First-principles data

Task: estimate the r2SCAN+SOC result for Fe₂Co (space group C2/m).
Answer: Co orbital moment for magnetization along [0.77 0 1] 0.072 μ_B

Q: What does DFT-r2SCAN give for Li₂Cu₂O(SO₄)₂ (space group P4₂)?
A: The rms atomic displacement of lithium per Cartesian direction at 0 K is 0.094 Å, the rms atomic displacement of copper per Cartesian direction at 0 K is 0.043 Å, the rms atomic displacement of sulfur per Cartesian direction at 0 K is 0.043 Å and the rms atomic displacement of oxygen per Cartesian direction at 0 K is 0.064 Å.

Task: estimate the r2SCAN+SOC result for electron carriers in Al₈C₃N₄ (space group R-3m) (remark: The undoped crystal's own electrons and holes change the coefficient by 10 μV/K or more up to 10²¹ per cm³ at 300 K, up to 10²¹ at 600 K and up to 10²¹ at 900 K, and the second set's often at heavier doping and lower temperature too. Those values hang on the overlap, and on giving electrons and holes the same relaxation time. r2SCAN can close a real gap. HSE06 gives these bands no gap).
Answer: maximum power factor per unit relaxation time (PF/τ) at 600 K 0.060 ×10¹⁰ W/(m K² s) and maximum power factor per unit relaxation time (PF/τ) at 900 K 0.37 ×10¹⁰ W/(m K² s)

Q: What does DFT-r2SCAN give for the 193Ir Mössbauer spectrum of Sr2MgIrO6 (space group I4/m)?
A: The Mössbauer quadrupole splitting of iridium is 0.20 mm/s, the electric field gradient Vzz at Ir is 1.31 ×10²¹ V/m² and the η of the EFG at Ir is 0.00.

Task: estimate the DFT-r2SCAN result for CeYCu₂O₂S₂ (space group P4mm).
Answer: magnetization 0.092 T

Task: estimate the r2SCAN with HSE06 band edges result for Sn-site Nb in BiSnSbO₆ (space group P-31c) (under the most favorable growth conditions for the defect).
Answer: formation energy ΔEf with the Fermi level at the center of the bandgap 0.18 eV

Q: What does r2SCAN+rVV10 give for Sr₂NpS₄ (space group Pbam)?
A: The calculated minimum vertical gap between the valence and conduction bands is 1.27 eV.

Q: What does r2SCAN+SOC give for VPd₉Sb₂ (space group P4/mmm)?
A: The orbital moment of V for c-axis magnetisation is -0.004 μ_B and the orbital moment of V for a-axis magnetisation is 0.009 μ_B.